First-principles data

Q: What does r2SCAN meta-GGA give for RhPt₉Ga₂ intermetallic (space group #123)?
A: The bulk modulus is 246 GPa.

Task: estimate the r2SCAN meta-GGA result for Mg2Zn (space group P-62m).
Answer: bulk modulus 51 GPa

Q: What does r²SCAN+rVV10 give for C₃H₅N₅O₃Zn (space group #9)?
A: The bulk modulus is 37 GPa.

Task: estimate the r2SCAN meta-GGA result for Sc5Ga4 (space group C2/m).
Answer: bulk modulus 79 GPa

Q: What does r2SCAN meta-GGA give for chromium tin sulfide (CrSnS₂) (space group #166)?
A: The bulk modulus is 68 GPa.

Task: estimate the r2SCAN meta-GGA result for Ti₂CP (space group #194).
Answer: bulk modulus 194 GPa

Task: estimate the r²SCAN+U result for BaNi₂(AsO₄)₂ (space group #148).
Answer: bulk modulus 70 GPa

Q: What does r2SCAN meta-GGA give for iridium indium boride (Ir₃InB) (space group #166)?
A: The bulk modulus is 222 GPa.

Q: What does r²SCAN+rVV10 give for Li₂BeSiTe₄ (space group #82)?
A: The bulk modulus is 35 GPa.

Task: estimate the r2SCAN meta-GGA result for YPt₂In intermetallic (space group #194).
Answer: bulk modulus 135 GPa

Task: estimate the r2SCAN meta-GGA result for scandium zirconium aluminum nitride (ScZr₂AlN) (space group #123).
Answer: bulk modulus 140 GPa

Task: estimate the r2SCAN meta-GGA result for Tl₂Ti(IO₃)₆ (space group #148).
Answer: bulk modulus 30 GPa